{"formula": "amorphous SiO2 with 4.1 OH per nm²", "case": "tricarbonyl(2,3-dimethylbutadiene)ruthenium adsorbed on a full inhibitor layer of bis(dimethylamino)dimethylsilane (bound by SiMe2(NMe2)2 + H* → SiC4H12N* + C2H7N; 2.1 per nm²), 1.45 nm² cell", "xc": "transition-state theory on optB88-vdW//r2SCAN+rVV10", "remark": "not checked against measurements; one patch of a glass that a learned potential made; the slab has a lower form; with estimated vibrations", "Arrhenius activation energy of molecular desorption at 250 °C [eV]": 0.91, "log10 k_des (k_des in s⁻¹) for desorption of the intact molecule at 150 °C": 7.6, "log10 k_des (k_des in s⁻¹) for desorption of the intact molecule at 250 °C": 9.7, "log10 k_des (k_des in s⁻¹) for desorption of the intact molecule at 350 °C": 11.1}